DFT results

DD-PBE0 on HSE06 geometries gives a Mo<sub>Al</sub> center in AlN (charge 0, spin 1/2, about Cs symmetry, nucleus: Al with 4 N at 1.87 to 1.89 Å, 3.19 Å from the atom with the most spin, mean of 2 alike) (remark: the ground state is unsure) an aluminum-27 nuclear quadrupole coupling eQV_zz/h of -1.89 MHz and a spin density integrated over the atom's Voronoi cell of 0.004 electrons.